With HSE06, we obtain for the (001) surface of Ti5Se4 (I4/m) (3.4 Å film) an EA of 3.59 eV.